{"formula": "tritungsten carbide", "sg": "Pnma, No. 62", "case": "(010) biaxial strain, ε = -0.8%", "xc": "r2SCAN meta-GGA", "length of lattice vector a [Å]": 5.509, "lattice parameter b [Å]": 7.609, "c [Å]": 4.939, "mass per unit volume [g/cc]": 18.08, "mean nearest-neighbor separation [Å]": 2.167, "minimum first-shell distance around W [Å]": 2.155}
{"formula": "Ag₃In", "sg": "Fm-3m, No. 225", "xc": "PET-MAD-S 1.6 (machine-learned potential)", "ΔHf [eV per atom]": -0.02}